1. zirconium pyroarsenate (space group P21, No. 4): r2SCAN meta-GGA crystallographic density Dx 3.56 g cm⁻³, energy relative to competing phases 9 meV atom⁻¹, cohesive energy of the solid 5.14 eV per atom
2. Mg8Be8PbSn15P32 (space group P-4, No. 81): r²SCANh crystallographic density Dx 3.78 g cm⁻³
3. Mg2Sn3Se7S (space group P213, No. 198): r²SCAN+rVV10 crystallographic density Dx 5.00 g cm⁻³, energy relative to competing phases 51 meV atom⁻¹, cohesive energy of the solid 3.51 eV per atom
4. Hf8Cd2Al2N5 (space group P-3m1): r2SCAN meta-GGA crystallographic density Dx 11.40 g cm⁻³, density of states at the Fermi level 0.383 per eV per atom
5. ZnHf3N2 (space group P63/mmc, No. 194): r2SCAN meta-GGA crystallographic density Dx 12.31 g cm⁻³, energy relative to competing phases 103 meV atom⁻¹, cohesive energy of the solid 6.37 eV per atom, density of states at the Fermi level 0.53 per eV per atom
6. InSbS4 (space group P2/m, No. 10): r²SCAN+rVV10 crystallographic density Dx 4.39 g cm⁻³, energy relative to competing phases 68 meV atom⁻¹, cohesive energy of the solid 3.33 eV per atom
7. Ta36CdSi17C18 (space group P-6m2, No. 187): r2SCAN meta-GGA crystallographic density Dx 12.24 g cm⁻³, cohesive energy of the solid 7.55 eV per atom, density of states at the Fermi level 0.28 per eV per atom
8. beryllium nitride (space group Pn-3m, No. 224): r2SCAN meta-GGA crystallographic density Dx 2.74 g cm⁻³, cohesive energy of the solid 5.09 eV per atom [expt.: Be3N2 (cubic D5_3, Ia-3): density 2.73 g/cm³]
9. Nd8TaO4(AsO4)7 (space group P1, No. 1): r2SCAN meta-GGA crystallographic density Dx 6.10 g cm⁻³, energy relative to competing phases 29 meV atom⁻¹
10. Pt8Sb (space group P-3m1, No. 164): r2SCAN meta-GGA crystallographic density Dx 19.58 g cm⁻³, energy relative to competing phases 37 meV atom⁻¹, cohesive energy of the solid 5.41 eV per atom, density of states at the Fermi level 1.11 per eV per atom
11. KNiMnSbO6 (space group P6322, No. 182): r²SCAN+U crystallographic density Dx 4.19 g cm⁻³, energy relative to competing phases 19 meV atom⁻¹
12. praseodymium dihydride (space group Fm-3m, No. 225), non-spin-polarized: r2SCAN meta-GGA crystallographic density Dx 5.53 g cm⁻³, density of states at the Fermi level 0.259 per eV per atom [expt.: PrH2 (Fm-3m): density 5.65 g/cm³]